Calculated properties

formula	case	functional	remark	initial-state chemical shift of the O 1s binding energy from its mean in the defect-free film [eV]	initial-state O 1s core-level binding energy shift relative to the same atom in the defect-free structure [eV]
amorphous InGaZnO4 of low density (5.24 g/cm³)	O atom (bonded to 1 In and 2 Ga; 3.58 Å from the defect) at an O vacancy (charge 0; the missing O was bonded to 2 Ga and 1 Zn; nearest metals Ga at 1.7 Å, Ga at 1.8 Å, Zn at 1.9 Å, Zn at 2.9 Å and Zn at 3.6 Å)	r²SCAN	not checked against measurements; a learned potential made the glass; with the core hole its sign may differ	0.43	-0.05